r²SCAN+rVV10 run on Sr2Bi2O2S3 (space group C2/m) finished: G = 27 GPa, E = 70 GPa
r²SCAN run on Cr4SnSe8 (space group F-43m) finished: G = 24 GPa, E = 62 GPa
r²SCAN run on V2CuC (space group P63/mmc) finished: G = 63 GPa, E = 171 GPa
r²SCAN run on Mg2HgZnSe4 (space group I-42m) finished: G = 19 GPa, E = 51 GPa
r²SCAN run on SrYPd (space group P21/c) finished: G = 17 GPa, E = 44 GPa
r²SCAN+rVV10 run on K3AsSe3 (space group P213) finished: G = 9 GPa, E = 23 GPa
r²SCAN+rVV10 run on ScSeS (space group P-1) finished: G = 34 GPa, E = 86 GPa
r²SCAN run on Ba7Bi3O2 (space group I4/mmm) finished: G = 17 GPa, E = 44 GPa